Task: estimate the rev-vdW-DF2 result for rhombohedral B$_2$O$_3$ (boron oxide) [R-3c] (ε$_{biax}$ = +1% in the (0001) plane) (remark: doubtful).
Answer: harmonic average of the effective mass of holes over crystal directions 1.968 mₑ